GaN, iron substituting for gallium paired with a lithium interstitial, charge 0, spin 2, about Cs symmetry, nucleus: Ga with 4 N at 1.91 to 1.96 Å, 3.15 Å from the atom with the most spin, mean of 2 alike
functional: r2SCAN on HSE06 geometries
remark: the isotropic part lacks core polarization; in a test radical the isotropic part was over 25% off the all-electron value
isotropic ⁶⁹Ga hyperfine coupling a: 12.5 MHz
axial ⁶⁹Ga hyperfine coupling b (A∥ = a + 2b): 1.03 MHz